Formula; Symmetry; System; Theory; Remark; Result
bare Ru(0001); -; "reaction Ru(tmm)(CO)3 → Ru(tmm)(CO)2* + CO* (Ru(tmm)(CO)3 = tricarbonyl(trimethylenemethane)ruthenium) at a full inhibitor layer of N,N-dimethylaniline (bound by PhNMe2 → C8H10N* + ½ H2; 1.9 per nm²), less one molecule per cell,, 1.57 nm² cell"; optB88-vdW//r2SCAN+rVV10; not checked against measurements; "transition-state energy relative to the separated reactants -3.47 eV; ΔE‡ shift of the TS level by the inhibitor (inhibited − uninhibited, best site on each) -0.32 eV; reaction energy with the products still adsorbed, referenced to the separated reactants -3.64 eV"
amorphous In-Ga-Zn-O (In:Ga:Zn = 4:1:1); -; "O atom (bonded to 3 In and 1 Ga; 2.84 Å from the defect) at interstitial H (charge -1; as H on metal; nearest metals In at 1.7 Å, In at 2.1 Å, In at 3.1 Å, Ga at 3.2 Å and Ga at 3.4 Å)"; LAK on r2SCAN geometries; "such values missed their lab check; a learned potential made the glass; usually not the lowest form at this charge"; ¹⁷O quadrupolar coupling constant C_Q -2.26 MHz
interstitial K in organosilicate glass (SiCOH), CH3/Si = 1/3; -; +1 charge state, average over supercells; PBEsol on r2SCAN geometries; "not checked against measurements; the glass is a bond-switching model"; barrier to diffuse 10 Å from its lowest-energy site 0.50 eV
a shorted capacitor of wurtzite Al0.67Sc0.33N (0001) between Ti-ended TiN(111) electrodes; -; 8 cation planes thick, ordered alloy with zigzag chains of the rarer cation, at -2% biaxial strain, rock-salt TiN strained to fit the film, abrupt single-domain model, planes counted from the interface that the polarization points away from; r2SCAN+rVV10; "not checked against measurements; the electrode is strained by up to 7.5%"; "out-of-plane polar off-centering of cations relative to anions in cation plane 1 0.68 angstrom; out-of-plane polar off-centering of cations relative to anions in cation plane 2 0.58 angstrom; out-of-plane polar off-centering of cations relative to anions in cation plane 3 0.59 angstrom; out-of-plane polar off-centering of cations relative to anions in cation plane 4 0.60 angstrom; out-of-plane polar off-centering of cations relative to anions in cation plane 5 0.60 angstrom; out-of-plane polar off-centering of cations relative to anions in cation plane 6 0.59 angstrom"
amorphous ZrO2 between TiN(001) electrodes; -; model's 5 Zr atoms bonded to six O and one N in the amorphous ZrO2 in a stack; PBEsol on r2SCAN geometries; "atoms' shifts narrowly missed their lab check; one small model of the interface; the stack has a lower, rebuilt form; the shift's zero is unsure by a few tenths of an eV"; "avg. initial-state Zr 3d BE shift vs. the mean BE in a-ZrO2, 3–5.5 Å from the metal -0.01 eV; lower end of the range of initial-state Zr 3d XPS shifts relative to the mean line 3 to 5.5 Å away from the metal in amorphous ZrO2 -0.63 eV; Zr 3d ΔBE (initial state, max) vs. the a-ZrO2 average at 3–5.5 Å from the metal 0.41 eV"
Si(100)-(2×1):H with one H per dimer atom; -; "reaction PH2(tBu) → PH(tBu)* + H* (opening one of the surface's Si-Si bonds; PH2(tBu) = (tert-butyl)phosphine), in-plane cell area 1.18 nm²"; HSE06-D3(BJ)//r2SCAN+rVV10; r2SCAN+rVV10 missed its lab check on barriers; "ETS − EIS, with the adsorbed state as initial state (IS) 1.06 eV; transition-state energy relative to the separated reactants 0.61 eV"
SiO2(101) (α-cristobalite, 4.9 Cl/nm²); -; etch step (*O)3SiCl + HF(g) + HF(g) → (*O)3SiF + HCl(g) + HF(g) (HF replacing Cl, with a second HF as the proton's relay), A_cell = 1.63 nm²; r2SCAN+rVV10; -; "Si-F distance at the transition state (a bond that the reaction forms) 1.85 Å; F-H distance at the transition state (a bond that the reaction forms) 1.20 Å; Cl-H distance at the transition state (a bond that the reaction forms) 1.70 Å; F-H distance at the transition state (a bond that the reaction breaks, shorter of two) 1.05 Å; F-H distance at the transition state (a bond that the reaction breaks, longer of two) 1.10 Å; silicon–chlorine separation in the transition state for the bond that breaks 2.29 angstrom"
bare Cu(111); -; "reaction Ru(EtCp)2 → Ru(EtCp)* + EtCp* (Ru(EtCp)2 = bis(ethylcyclopentadienyl)ruthenium) at a full inhibitor layer of pyrrole (bound by pyrrole → C4H4N* + ½ H2; 4.0 per nm²), 1.48 nm² cell"; optB88-vdW//r2SCAN+rVV10; "not checked against measurements; from a constrained structure, not a true saddle; the inhibitors move aside, over an unknown barrier"; "transition-state energy relative to the separated reactants 2.51 eV; ETS − EIS, with the adsorbed state as initial state (IS) 3.75 eV; ΔE‡ shift of the TS level by the inhibitor (inhibited − uninhibited, best site on each) 2.74 eV"
gas-phase reaction SiF3(NHMe) → SiF3 + NHMe; -; -; r2SCAN-D4//PBE0-D3(BJ); not checked against measurements; BDE at 298 K 434.5 kJ/mol
gas-phase reaction BMe2(tBu) → BHMe2 + Me2C=CH2; -; -; transition-state theory on ωB97M(2)//PBE0-D3(BJ); not checked against measurements; "log10 of the HPL rate constant k∞ in s⁻¹ at 200 °C -3.7; log10 of the HPL rate constant k∞ in s⁻¹ at 300 °C -1.0; log10 of the HPL rate constant k∞ in s⁻¹ at 400 °C 0.9"
SiMe3(OMe) adsorbed on amorphous Si3N4 with 4.3 NH2 and 4.3 NH per nm²; -; 0.86 intact molecules per nm²; r2SCAN+rVV10; "one small patch, and a learned potential made the glass; the surface is metastable, as it has a lower form"; "min. d(H···O), H-bond with surface N-H as the donor 2.06 angstrom; maximum adsorption-induced Si–O bond length change 0.018 angstrom; maximum adsorption-induced C–O bond length change 0.010 angstrom"
Sb + Hf system (two neutral atoms in free space); -; lowest-energy spin-unrestricted solution found; scalar-relativistic LDA; unlike r2SCAN's; excess of α over β electrons at an interatomic distance of 1.4 Å 1
transition state of the gas-phase ligand exchange Mo((CH3)3CN)2(N(CH3)2)2 + Si2H6 → MoH((CH3)3CN)2(N(CH3)2) + CH3N(CH3)SiH2SiH3; -; singlet PES; ωB97X-D3(BJ); -; "r_Mo–N (breaking bond) 2.16 angstrom; order of the breaking molybdenum-nitrogen bond from Mayer analysis 0.54; r_Si–H (breaking bond) 1.65 angstrom; order of the breaking silicon-hydrogen bond from Mayer analysis 0.53; Mo-H distance (forming bond) 1.97 angstrom; Mayer bond order of the forming Mo-H bond 0.43"
InGaZnO4; P2/m; complex formed by an O-site vacancy and a N atom occupying an O lattice site (V_O–N_O), cation-ordered phase, lowest-total-energy configuration at each defect charge; HSE06 hybrid DFT; not checked against measurements; "hydrostatic strain-induced shift in formation energy for charge state q = +1 at ΔV/V = -1.5%, with EF at the valence band maximum 44 meV; hydrostatic strain-induced shift in formation energy for charge state q = +1 at ΔV/V = +1.5%, with EF at the valence band maximum -49 meV; formation enthalpy change of the defect in charge state +1 with -2% equibiaxial strain in the (001) plane, Fermi energy at the valence-band edge 201 meV; formation enthalpy change of the defect in charge state +1 with +2% equibiaxial strain in the (001) plane, Fermi energy at the valence-band edge -162 meV; formation energy relative to the unstrained crystal at -1% strain under [100] uniaxial stress, charge +1, Fermi energy at the valence band edge 69 meV; formation energy relative to the unstrained crystal at +1% strain under [100] uniaxial stress, charge +1, Fermi energy at the valence band edge -70 meV"
hexagonal La2O3; P-3m1; oxygen–lanthanum divacancy (V_O–V_La), charge -2, spin 1/2, on the O site with 4 La at a mean 2.39 Å, about Cs symmetry, nucleus: La with 7 O at 2.35 to 2.71 Å, 3.95 Å from the atom with the most spin, mean of 2 alike; PBEsol on HSE06 geometries; the isotropic part lacks core polarization; "¹³⁹La isotropic hyperfine coupling constant 16.7 MHz; anisotropic HF constant b of ¹³⁹La (defined by A∥ = a + 2b) 0.28 MHz"
MoCp2 adsorbed on Mo(321); -; -; RPBE//rev-vdW-DF2; the same calculation in rev-vdW-DF2 missed its lab check; formation energy referenced to solid Mo and gas-phase CH4 and H2 11.13 eV
4H-SiC:Sb (P63mc, [Sb] = 1.3×10²¹ cm⁻³, 2.78% of Si sites); -; periodic supercell, dopant charge state q = 0, k site next to 4 C, undoped r2SCAN cell parameters, site point group 3m, SOC not included; HSE06 on r2SCAN geometries; "this method missed its lab check; another form is close in energy, and other methods may prefer it"; "optical effective mass of the undoped host in the rigid-band approximation at the same electron concentration 0.433 mₑ; ħω_p (unscreened, undoped host in the RBA, equal electron density) 2.07 eV"
gas-phase dissociation HfCpF⁻ → HfCp⁻ + F; -; -; ωB97M-V//ωB97X-D3(BJ); not checked against measurements; ΔE_diss(0 K) 7.23 eV
Si0.5Ge0.5(100)-(2×1), with one H on each dimer atom; -; reaction Ge-H* + Ge2H6 → Ge-GeH3* + GeH4, 1.22 nm² cell; r2SCAN+rVV10; one random arrangement of the alloy; "dTS(H–Ge) of the bond formed in the reaction 1.67 angstrom; Ge-Ge separation at the saddle point (bond formed in the reaction) 3.13 angstrom; Ge–H separation at the saddle point for the bond that breaks 1.91 angstrom; transition-state distance of the cleaved Ge-Ge bond 2.92 angstrom; lower bound on the imaginary frequency of the transition state 313 1/cm"
gaseous trimethyl(methylcyclopentadienyl)platinum (Pt(MeCp)Me3); -; Pt atom (bonded to 8 C), isolated molecular species; r2SCAN ΔSCF on r2SCAN+rVV10 geometries; "its lab check passed, but lacked some of these elements; its calibration, in a metal, may not carry over; less sure for a transition metal in a compound"; vacuum-referenced Pt 4f7/2 core-level binding energy calibrated against one experimental peak 79.00 eV
O vacancy near the amorphous ZrO2/amorphous SiO2 interface; -; in a-ZrO2 2.7 Å from interface 1, at a site bound to 3 Zr, Fermi energy at the a-ZrO2 valence-band edge, against the isolated O2 molecule; HSE06 hybrid DFT; "one site in one model; includes a wider rearrangement of the stack; not converged with the cell's size; a lower structure may be missing; not checked against measurements"; formation energy of the defect with charge q = +2 -3.53 eV
gas-phase dissociative ionization e⁻ + SiMeI2 → SiMeI + I⁺ + 2 e⁻; -; -; ωB97M-V//ωB97X-D3(BJ); not checked against measurements; thermodynamic threshold (T = 0 K) 12.08 eV
the reaction Al(Me-amd)I2* → Al(Me-amd)I* + I* on Al/Co-terminated CoAl(110); -; Me-amd: N,N'-dimethylacetamidinate; optB88-vdW//rev-vdW-DF2; "the same calculation in rev-vdW-DF2 missed its lab check; an adsorbate has partly split"; activation barrier relative to the adsorbed reactant 0.09 eV
reaction CF3CH=CHF(g) + e⁻ → CHFCHCF2⁺(g) + F⁻(g) + e⁻; -; parent molecule: (E)-1,3,3,3-tetrafluoropropene; PBE0-D3(BJ)//ωB97X-D3(BJ); not checked against measurements; thermodynamic threshold (T = 0 K) 9.13 eV